Simulation summary

Formula; Space group; System; Functional; Result
Cu3Li; Pm-3m; -; HSE12s; bulk modulus 75 GPa
C3I3N3; R-3c; at 3 GPa; HSE06+D3; computed band gap 3.30 eV